Simulation summary

At the r2SCAN+rVV10 level, Pm-3m ScAl3 (111)/C2/c Ta2O5 (100) (remark: this method failed a lab check: work of separation) shows a work of separation of 1.36 J/m².